DFT results

formula & space group & case & functional & result \\
\hline
SrGa2B2O7 & #63 & neutral point defect v_O (site 1 of 4), 48-atom cell & PBEsol+D3(BJ) & theoretical widest gap near the Fermi level 3.357 eV; theoretical gap between filled and empty levels 3.357 eV \\
BaCa2Mg & C2/m & Y substituting for Ba, 1 in 8 & N12 & density of states within about 0.4 eV of the Fermi level 1.159 states/eV per atom \\